Within HSE06-D3(BJ)//r²SCAN+rVV10 with a ωB97M-V cluster correction, the etch step Cl(g) → Cl (on the site's own Si), with the surface's Ge-Si parted (the first reaction of Cl• near the Si-Si back bond of (*Ge)(*Si)SiCl2; once the site has reacted with 1 Cl2; Ge in place of one of the site's Si neighbours) on Si(100)-(2×1), with one Cl on each dimer atom (1.18 nm² cell) (remark: not checked against measurements; includes the strain of a crowded layer; without the halogen atom's spin-orbit coupling) is found to have an adsorption energy before reaction (negative if bound) of -0.19 eV and a reaction energy (from the separated reactants to the product) of -2.74 eV.